Simulation summary

Task: estimate the r2SCAN+rVV10 result for the etch step (*Ge)2(*GeH)Ge(OH) + HCl(g) → (*Ge)2(*GeH)GeCl + H2O(g) (HCl replacing OH) on Ge(100)-(2×1) surface with one OH and one H per dimer (all OH on the same side of the dimer row) (at the Ge that starts bonded to O at 1.80, Ge at 2.44, Ge at 2.45 and Ge at 2.52 Å, whose 1.80 Å bond breaks, 1.28 nm² cell) (remark: the saddle covers only a later part of the step).
Answer: zero-point correction to the activation barrier (from the start of the path) 0.02 eV and zero-point correction to the transition-state energy (relative to the separated reactants) 0.15 eV

Task: estimate the r2SCAN+rVV10 result for the etch step (*Si)(*SiH)2SiH + HF(g) → (*Si)(*SiH)SiHF + *SiH2 (HF breaking the Si-Si chain bond) on Si(110) surface with each topmost Si atom bonded to one H atom (1.25 nm² cell).
Answer: zero-point correction to the activation barrier (from the adsorbed state) -0.12 eV, zero-point correction to the transition-state energy (relative to the separated reactants) -0.08 eV, zero-point correction to the adsorption energy before reaction 0.04 eV and zero-point correction to the reaction energy (from the separated reactants to the product) 0.04 eV

Task: estimate the r2SCAN+rVV10 result for the reaction H* + H* → H2(g) (recombinative desorption) with one atom from each of two neighbouring top atoms that aren't dimerised (SiH-H and SiH-H) on H-covered Ge(001)-2×1, with its top layer of Si (2.56 nm² cell).
Answer: zero-point correction to the activation barrier -0.16 eV and zero-point correction to the reaction energy (to the separated products) -0.14 eV

Task: estimate the r2SCAN+rVV10 result for the etch step (*O)3Ti(OH) + HCl(g) → (*O)3TiCl + H2O(g) (HCl replacing OH; Ti in place of the reacting Si atom) on (101)-oriented α-cristobalite SiO2 with 4.9 single surface silanol groups per square nanometer (1.63 nm² cell) (remark: the saddle covers only a later part of the step).
Answer: zero-point correction to the activation barrier (from the start of the path) -0.02 eV and zero-point correction to the transition-state energy (relative to the separated reactants) 0.16 eV

Q: What does r2SCAN+rVV10 give for the reaction Hf-N-H* + SiH2Cl2 → Hf-N-SiH2Cl* + HCl (next cycle's ligand exchange; following N-H* + HfCl4 → N-HfCl3* + HCl and then N-HfCl3* + NH3 → N-HfCl2(NH2)* + HCl and then N-HfCl2(NH2)* + NH3 → N-HfCl(NH2)2* + HCl and then N-HfCl(NH2)2* + NH3 → N-Hf(NH2)3* + HCl; the grafted Hf is bonded to one N and two NH2 of the surface) on β-Si3N4(0001) with mixed NH2 (6.0 per nm²) and NH (6.0 per nm²) termination (1.50 nm² cell) (remark: other bonds change too; the saddle covers only part of the step)?
A: The zero-point correction to the activation barrier (from the adsorbed state) is -0.01 eV and the zero-point correction to the transition-state energy (relative to the separated reactants) is 0.07 eV.